| compound | space group | system | theory | remark | Te 3d binding-energy shift from the defect-free crystal in the initial-state approximation (average of 3 atoms 3.3 Å from the defect center) [eV] | Cd 3d binding-energy shift from the defect-free crystal in the initial-state approximation (average of 3 atoms 3.7 Å from the defect center) [eV] | Cd 3d binding-energy shift from the defect-free crystal in the initial-state approximation (average of 6 atoms 4.8 Å from the defect center) [eV] | Cd 3d binding-energy shift from the defect-free crystal in the initial-state approximation (average of 3 atoms 5.7 Å from the defect center) [eV] |
|---|---|---|---|---|---|---|---|---|
| zinc-blende CdTe | F-43m | I on Te's site next to a vacancy of Cd, charge -1 | DFT-r2SCAN | such values missed their lab check, which had only other elements | -0.74 | -0.04 | -0.38 | -0.42 |